Calculated properties

Calculations on the band of the O-H stretch of weakly hydrogen-bonded OH bonded to Si (the higher in wavenumber of 2 such; one mode per cell) at the reacting site after the step O-H* + RuCpEt(CO)2 → O-Ru(C5H5)(CO)2* + C2H6 on α-cristobalite SiO2(101) surface with 4.9 single silanol groups per nm² (cell area 1.6 nm²) with r²SCAN+rVV10 (remark: not checked against measurements; the product may have lower forms) yield an out-of-plane IR intensity per cell of 57 km/mol.